Calculated properties

Task: estimate the HSE06 result for the (1 1 0) facet of iridium gallium germanide IrGaGe2 [Cmcm] (film 10.7 angstroms in thickness).
Answer: calculated E_gap 0.0 eV

Task: estimate the HSE06 result for the (10-10) surface of ZrCoZn [P-62m] (11.7 Å film).
Answer: calculated E_gap 0.0 eV

Q: What does HSE06 give for a (001) surface slab of copper bismuth oxide CuBiO3 (roughly 13 angstroms thick, using the ordered phase's crystallographic axes)?
A: The calculated E_gap is 1.8 eV.

Task: estimate the HSE06 result for NaLi3C2O6 [P-3m1].
Answer: calculated E_gap 5.1 eV

Q: What does HSE12s give for the (110) surface of AgHS [Ama2] (6.5 Å film)?
A: The calculated E_gap is 3.2 eV.

Q: What does PBEsol give for KNaPH [P3m1]?
A: The calculated E_gap is 1.1 eV.

Task: estimate the r²SCAN+SOC result for the zirconium boride ZrB12 [Fm-3m].
Answer: calculated E_gap 0.0 eV
When it is measured, the band gap is 0 eV (a metal, no gap).

Task: estimate the HSE06 result for Sr2Cu2OSeF2 [P4mm].
Answer: calculated E_gap 1.7 eV

Q: What does r2SCAN give for the Hf-Pt-Pd compound HfPtPd2 [Cmcm]?
A: The calculated E_gap is 0.0 eV.

Q: What does PBEsol+DMFT give for Co2FeNi6 [P-1]?
A: The calculated E_gap is 0.0 eV.

Q: What does HSE12s+SOC give for the (001) surface of InGaAl2O6 [C2/c] (10.4 Å film)?
A: The calculated E_gap is 3.6 eV.

Task: estimate the PBEsol+DMFT result for the Co-Ag-Cu compound CoAg3Cu2 [P3m1].
Answer: calculated E_gap 0.0 eV